According to HSE06, MgBiSbO₆ (P312, no. 149) has a net moment of 0.00 μB per atom.

At the r2SCAN level, Sn₃Ca₂GeP₄ (C2/m, no. 12) shows a shear modulus of 36 GPa and a Young's modulus of 87 GPa.